Calculated properties

formula & symmetry & case & functional & remark & substitutional energy [eV] \\
\hline
Ga$_{7}$Te$_{10}$ & R32, rhombohedral & Sn-for-Ga substitution (site 1 of 3), substitution level 1/14 & SevenNet-l3i5 (machine-learned potential) & - & 0.44 \\
In3P2Sb & P3m1 & Te substituting for Sb, 1 in 4 & r²SCAN & doubtful & -0.02 \\